DFT results

Compound, Space group, System, Theory, Remark, Result
tetragonal cesium superoxide, -, -, r2SCAN meta-GGA, -, lowest optical phonon at the zone centre (negative if imaginary) 135.5 cm⁻¹
β-krypton difluoride, -, -, DD-RSH-CAM, -, computed smallest direct gap 8.622 eV
InCu5, P-3m1, -, r2SCAN meta-GGA, -, computed band gap 0.0 eV
SnBrI, Pnma, +1.5% biaxial strain in the (001) plane, rVV10, -, "hole mass (harmonic mean over directions) 0.556 m_e; energy relative to the unstrained cell 1.196 meV/atom; mean in-plane stress, positive in tension 0.359 GPa"
Sc4CoRu3C8, I-42m, -, r2SCAN meta-GGA, -, density of states within about 0.4 eV of the Fermi level 0.421 states/eV per atom
Nb3Ir3Ge2Si, P-62m, -, PET-OMat-S (machine-learned potential), -, bulk modulus 224 GPa
NbVPt14, P-1, -, r2SCAN meta-GGA, -, volume 15 Å³ per atom
CaTi2O4, Cmcm, +3% shear strain between [100] and [001], r2SCAN meta-GGA, -, density of states within about 0.4 eV of the Fermi level 0.426 states/eV per atom; energy relative to the unstrained cell 3.070 meV/atom; shear stress 3.029 GPa
Mo3Pt5, Cmmm, -, BEEF-vdW, -, density of states within about 0.2 eV of the Fermi level 1.172 states/eV per atom; energy relative to the P4/mmm structure 107.7 meV/atom
LaPtGa2, Cmmm, -3% isotropic strain within the (010) plane, rMS-RPBEl, -, volume 20 Å³ per atom
LaPtSbO6, P312, -, HSE06 hybrid DFT, -, computed smallest direct gap 4.324 eV
SiH3F2NOS, P-1, under 0.5 GPa, HSE06+D3, -, mean electron effective mass 0.80 electron masses
CoLa2MnO6, R-3, -, DFT (PBEsol), -, density of states within about 0.2 eV of the Fermi level 0.530 states/eV per atom; spin polarisation near the Fermi level -84.56 %; shear modulus (Hill average) 50.63 GPa; Young's modulus (Hill average) 138.8 GPa; elastic constant C11 246.0 GPa; elastic constant C12 162.6 GPa
La3MnSb5, P6_3/mcm, -, HSE06 hybrid DFT, -, density of states within about 0.4 eV of the Fermi level 0.348 states/eV per atom; spin polarisation near the Fermi level 31.74 %; largest spin moment on one atom 4.062 μB
Sr2NiF6, P-3m1, -, HSE06 hybrid DFT, -, volume 13 Å³ per atom
Cu4Sn2Te5S, Cm, -, SCAN+rVV10, -, density of states within about 0.4 eV of the Fermi level 0.568 states/eV per atom
GeIn2Te4, R-3m, on the lattice of GeBi2Te4, rev-vdW-DF2, -, density of states within about 0.2 eV of the Fermi level 0.266 states/eV per atom
NbCo4Ge6, I-42m, -, r2SCAN meta-GGA, -, density 7.992 g/cm³; mean distance to the nearest neighbour 2.324 Å; lattice constant a 6.118 Å; lattice constant c 8.486 Å; mean distance from the Nb site to its 16 nearest neighbours 3.023 Å
B6Bi, R-3m, -, PET-OMAD-S (machine-learned potential), -, formation energy 0.2 eV per atom
Pt4Cd3Al, I4/mmm, keeping the Pt4Zn3Al lattice, r2SCAN meta-GGA, -, bulk modulus 337 GPa
ordered Mg0.25Zn0.75Se, P3m1, -, HSE06@PBE, -, computed smallest direct gap 2.519 eV
Ni5GaAs, P4/mmm, -, PBEsol+DMFT, -, largest lasting moment of a d shell in the paramagnet 0.049 μB; largest instantaneous moment of a d shell 1.000 μB; mass enhancement of the quasiparticles 1.365
ScTiN, P-6m2, at 10 GPa, DFT (PBEsol), "doubtful: the average over energy may be far from the value at the Fermi level itself, and can even change the other way", density of states within about 0.2 eV of the Fermi level 0.424 states/eV per atom
α-NiMoO4, C2/m, +2.4% biaxial strain in the (001) plane, HSE06 hybrid DFT, doubtful, mean electron effective mass 3.80 electron masses
TiPd2NiGe2, P-4m2, keeping the ZrPd2NiGe2 lattice, r2SCAN meta-GGA, -, density of states within about 0.2 eV of the Fermi level 1.038 states/eV per atom
KHCl2, R-3m, keeping the KHBr2 lattice, DFT (PBEsol), -, elastic constant C33 14.43 GPa; elastic constant C44 2.31 GPa; Poisson's ratio (Hill average) 0.209; longitudinal speed of sound in a polycrystal 2.446 km/s; transverse speed of sound in a polycrystal 1.483 km/s; elastic Debye temperature 148.0 K
CdTlSbS, R3m, -, BEEF-vdW, -, formation energy -0.1 eV per atom
Cs4KCuO2Te, P4/mmm, -, SCAN+rVV10, -, mean electron effective mass 0.49 electron masses
CrFeH, Pmma, +0.75% isotropic strain within the (100) plane, DFT (PBEsol), -, volume 8 Å³ per atom
La2AlSi, Amm2, "-4.5% biaxial strain in the (010) plane, other dimensions held", optB88-vdW, -, "density of states within about 0.2 eV of the Fermi level 0.696 states/eV per atom; energy relative to the unstrained cell 50.25 meV/atom; mean in-plane stress, positive in tension -7.129 GPa"
V2Ir5Mn, Amm2, -, vdW-DF-cx, doubtful: it includes the strain energy of another functional's geometry, formation energy -0.5 eV per atom
C15b MgYNi4, -, -, mBEEF, -, density of states within about 0.2 eV of the Fermi level 0.652 states/eV per atom